Simulation summary

With HSE06, we obtain for ordered Cs₂CaCl₂I₀.₅Br₁.₅ in Amm2 (-1% strain applied along the [010] axis) a calculated min. direct gap of 5.476 eV, an energy difference ΔE with respect to the unstrained lattice of 0.372 meV atom⁻¹ and a uniaxial stress (tension positive) of -0.277 GPa.

Calculations on Cl in Cmce with LDA yield a calculated min. direct gap of 2.492 eV.